Simulation summary

ScSeCl (space group P3m1, no. 156), temperature: 600, doping: 21
functional: a constant relaxation time in r2SCAN with spin-orbit coupling
CRTA Seebeck coefficient α at an n-type doping level of 10²¹ cm⁻³ and 600 K: -199 uV/K
thermopower at 600 K for hole doping of 10²¹ cm⁻³ within the constant scattering time approximation: 132 uV/K

CrB-type YSi (space group Cmcm)
functional: linear response in PBEsol
electron-phonon coupling strength: 0.24

cesium sodium tungsten oxide (Cs$_2$Na$_4$WO$_6$) (space group P$\bar{3}$m1, no. 164)
functional: r2SCAN meta-GGA
magnetic moment: 0.00 μB/atom

strontium gold phosphide (SrAuP) (space group P6$_3$/mmc, no. 194)
functional: HSE06 with spin-orbit coupling
energy gap E$_g$ from HSE06 with spin-orbit interaction: 0.00 eV
E$_{inv}$ (HSE06, negative for inverted bands): -0.26 eV
topological bandgap E$_g$,topo (HSE06): 0.00 eV

strontium calcium lanthanum hydride (SrCaLaH$_7$) (space group P3m1, no. 156)
functional: r2SCAN meta-GGA
heat of formation: -0.66 eV per atom

NaBaPO$_4$ (space group P3m1, no. 156)
functional: HSE06 hybrid DFT
calculated band gap: 6.49 eV

Ta$_3$NTe$_3$ (space group P6$_3$/m, no. 176)
functional: r2SCAN meta-GGA
V/N: 20.9 Å³/atom

strontium zinc silicide (SrZnSi$_2$) (space group Cmcm, no. 63)
functional: DFT (PBEsol)
electron-phonon resistivity at 300 K along the direction of highest conductivity: 20.36 μΩ cm
resistivity anisotropy ρ$_{max}$/ρ$_{min}$: 2.50
ρ$_{ph}$(77 K) from Ziman's resistivity formula: 5.01 μΩ cm
temperature coefficient of resistivity (TCR) due to electron-phonon scattering at 300 K: 0.37 % per K
Drude relaxation time at 300 K: 9.4 fs
PBEsol plasma energy: 4.08 eV

CsPO2S (space group P21/c)
functional: DD-r2SCANH with spin-orbit coupling
DD-r²SCANH E$_g$(min. direct) − E$_g$(fundamental): 0.00 eV

BiSbTeS2 (space group R3m)
functional: r2SCAN+rVV10
magnetic moment: 0.00 μB/atom

RhAsO4 (space group Cmcm)
functional: r2SCAN meta-GGA
heat of formation: -1.09 eV per atom

LiSrN (space group R3m)
functional: HSE06 hybrid DFT
calculated band gap: 2.13 eV

NaPb$_2$SbTe$_4$ (space group C2/m, no. 12)
functional: r2SCAN, of the electrons alone, at long wavelengths
RI: 4.546
birefringence δ: 1.065

calcium chloride iodide (space group P3m1, no. 156)
functional: rev-vdW-DF2
V/N: 33.3 Å³/atom

zinc gallium phosphide (ZnGa$_2$P$_4$) (space group C2, no. 5)
functional: r2SCAN meta-GGA
ρ: 3.95 g/cm³
energy relative to competing phases: 18 meV per atom
cohesive energy: 3.38 eV per atom

Tl2HgGeS4 (space group I-42m)
functional: r2SCAN meta-GGA
ρ: 6.62 g/cm³
energy relative to competing phases: 18 meV per atom
cohesive energy: 2.96 eV per atom

Ge$_2$SiC$_3$ (space group Cmc2$_1$, no. 36)
functional: r2SCAN meta-GGA
heat of formation: 0.15 eV per atom

AcAgBi2 (space group P4/nmm)
functional: r2SCAN meta-GGA
heat of formation: -0.67 eV per atom

lutetium rhenium boride (LuReB$_2$) (space group Pnma, no. 62)
functional: r2SCAN meta-GGA
heat of formation: -0.66 eV per atom

half-Heusler MgNiBi
functional: r2SCAN meta-GGA
phonon-limited resistivity at 300 K along the most conductive direction (r2SCAN): 10.03 μΩ cm

barium lead iodide (BaPb$_2$I$_6$) (space group P$\bar{6}$2m, no. 189)
functional: r2SCAN+rVV10
magnetic moment: 0.00 μB/atom

thallium pertechnetate (space group Pnma, no. 62)
functional: HSE06 hybrid DFT
calculated band gap: 3.35 eV

Ag2AsOF5 (space group Imm2)
functional: HSE06 hybrid DFT
calculated band gap: 3.26 eV

Re$_3$Pd intermetallic (space group P6$_3$/mmc, no. 194)
functional: r2SCAN meta-GGA
V/N: 14.6 Å³/atom

potassium copper telluride (KCu$_4$Te$_5$) (space group Immm, no. 71)
functional: r2SCAN meta-GGA
heat of formation: -0.27 eV per atom

SrRh$_2$Bi$_2$ intermetallic (space group I4/mmm, no. 139)
functional: r2SCAN meta-GGA
ρ: 9.40 g/cm³
cohesive energy: 3.87 eV per atom
DOS at E$_F$: 0.635 per eV per atom

lead diiodide (space group P2$_1$/c, no. 14)
functional: r2SCAN+rVV10
lowest optical phonon frequency: 26 1/cm
phonon ω$_{max}$: 119 1/cm

Cs$_2$TiOF$_4$ (space group P4mm, no. 99)
functional: r2SCAN+rVV10
magnetic moment: 0.00 μB/atom

primitive tetragonal YRh$_4$B$_4$
functional: r2SCAN meta-GGA
magnetic moment: 0.00 μB/atom

chromium ruthenium phosphide (CrRuP$_4$) (space group P2/m, no. 10)
functional: r2SCAN meta-GGA
conduction-band density of states effective mass: 2.97 m_e
lightest principal electron mass: 0.67 m_e
electron effective mass in the heaviest direction: 3.56 m_e
energy separation to the next conduction band at the CBM: 0.62 eV
hole DOS mass: 3.10 m_e
hole effective mass in the lightest direction: 1.06 m_e

Li10Hf2MoN8 (space group P21)
functional: r2SCAN meta-GGA
magnetic moment: 0.00 μB/atom

Cs2NaAlP2 (space group Ibam)
functional: HSE06 hybrid DFT
calculated band gap: 2.28 eV